DFT results

| crystal | space group | system | method | result |
|---|---|---|---|---|
| rhombohedral SnPb | R-3m | -2% strain applied along the [1-100] axis | r²SCAN+SOC | DOS within ~0.2 eV of EF 0.138 states/eV per atom |
| cubic PtMoVTi | F-43m | - | GGA-PBEsol | DOS within ~0.2 eV of EF 1.103 states/eV per atom; average vF 2.469 10⁵ m/s; polycrystalline shear modulus in the Voigt-Reuss-Hill approximation 92.14 GPa; isotropic Young's modulus in the Voigt–Reuss–Hill (VRH) scheme 244.0 GPa; stiffness matrix element C11 361.5 GPa; stiffness matrix element C12 165.4 GPa |
| orthorhombic Mo5Ti | Cmmm | - | HSE | DOS within ~0.2 eV of EF 0.375 states/eV per atom |
| PdSb2 | Pnnm | +2.4% uniaxial strain along [010] | optB86b-vdW | DOS within ~0.2 eV of EF 0.411 states/eV per atom; energy relative to the unstrained structure 5.362 meV/atom; uniaxial stress σ (positive in tension) 2.920 GPa |
| orthorhombic IrAl2 | Pmmm | - | r²SCAN | DOS within ~0.2 eV of EF 0.299 states/eV per atom; polycrystalline shear modulus in the Voigt-Reuss-Hill approximation 90.07 GPa; isotropic Young's modulus in the Voigt–Reuss–Hill (VRH) scheme 232.2 GPa; νH 0.289; aggregate compressional wave velocity VP 5.615 km/s; aggregate shear-wave velocity VS 3.058 km/s |
| monoclinic GeSn4C | Cm | - | HSE | DOS within ~0.2 eV of EF 0.099 states/eV per atom |
| MgYLu2O | P4/mmm | - | HSEsol | DOS within ~0.2 eV of EF 0.424 states/eV per atom |
| cubic Zn2AgPt | Fm-3m | - | HSE | DOS within ~0.2 eV of EF 0.255 states/eV per atom; average vF 13.22 10⁵ m/s; polycrystalline shear modulus in the Voigt-Reuss-Hill approximation 31.86 GPa; isotropic Young's modulus in the Voigt–Reuss–Hill (VRH) scheme 88.64 GPa; stiffness matrix element C11 145.7 GPa; stiffness matrix element C12 131.0 GPa |